formula & case & method & remark & principal ²⁷Al hyperfine coupling of smallest magnitude [MHz] & aluminum-27 A-tensor principal value ranked second by magnitude [MHz] & principal ²⁷Al hyperfine coupling of largest magnitude [MHz] \\
\hline
alpha-aluminum oxide & Mg–Hf complex ($\mathrm{Mg_{Al}}$–$\mathrm{Hf_{Al}}$), charge -1, spin 1/2, about C3 symmetry, nucleus: Al with 6 O at 1.82 to 2.00 Å, 2.9 Å from the atom with the most spin, mean of 3 alike & HSE06 hybrid DFT & the isotropic part lacks core polarization & 12.6 & 12.9 & 14.2 \\